Calculated properties

Calculations on the band of the umbrella of GeH3 bonded to Si (one mode per cell) at the reacting site after the step GeH4(g) → GeH3* + H* (at the two atoms of one dimer (bare Si and bare Sn)) on bare Si(001)-2×1 (cell covering 2.4 square nanometres) with rev-vdW-DF2 (remark: the product may have lower forms) yield a harmonic frequency of 736 1/cm.
With DD-PBE0 on HSE06 geometries, we obtain for V_O-Ca_Ga in beta-Ga2O3 in C2/m (charge 0, spin 1/2, on the O site with 3 Ga at a mean 1.91 Å and the Ga site with 6 O at a mean 2.00 Å, about C1 symmetry, nucleus: Ga with 3 O at 1.83 to 1.86 Å, with the most spin) (remark: this charge is never the stable one) a ⁶⁹Ga nuclear quadrupole coupling eQV_zz/h of 22.6 MHz and a spin-up minus spin-down electron count in the atom's Voronoi cell of 0.478 electrons.
Calculations on polar orthorhombic (Pca21) Hf0.5Zr0.5O2 with Al on 6.25% of the cation sites and F on 3.12% of the anion sites (stress-free, one quasi-random Hf15Zr15Al2O62F2 cell) with PBEsol (remark: not checked against measurements) yield a direction-averaged optical permittivity of 5.14.
Calculations on a free-standing 0.47 nm diameter [100] nanowire of OsSi in Pm-3m (4 atoms per repeat, as Os2Si2) with PBEsol on rescaled r2SCAN geometries (remark: run without spin, though it may be magnetic) yield a N(EF) of 0.821 states/(eV atom).
Calculations on F on O's site in amorphous In-Ga-Zn oxide (In:Ga:Zn = 1:3:2) (at an O site originally bonded to Ga at 1.87 Å, Ga at 1.87 Å, Ga at 1.88 Å) with HSE06 (relaxed in HSE06) (remark: a learned potential made the glass; not checked against measurements; one site in one model; one of its charges may have a lower form) yield a (+/−) thermodynamic transition level below the conduction band edge of -0.66 eV.
With rev-vdW-DF2, we obtain for (benzene)(1,3-cyclohexadiene)ruthenium adsorbed on bare W(110) (0.88 intact molecules per nm²) (remark: partly dissociated, with a bond stretched by over 18%) a shortest bond from adsorbate Ru to surface W of 2.38 angstrom.
With r²SCAN, we obtain for substitutional Ru on the Ni sublattice at the Σ5 (210)/[001] STGB in fluorite NiSi2 (Ni substitutional site, 1.9 Å off the boundary plane, 1 solute/1.30 nm²) (remark: not checked against measurements) a ΔE_seg from a substitutional site in bulk NiSi2 (negative = attractive) of 0.10 eV.
With rev-vdW-DF2//r2SCAN+rVV10, we obtain for the reaction PH2C(CH3)3(g) → PH2* + C(CH3)3* (dissociative adsorption; PH2 goes to the Ge rest atom and C(CH3)3 to the Ge adatom) at an adatom and the nearest rest atom (bare Ge and bare Ge) on 2×2 adatom structure of clean Ge(111) (cell cross-section 1.66 nm² parallel to the surface) (remark: not checked against measurements) an adsorption energy before reaction (negative if bound) of -0.61 eV.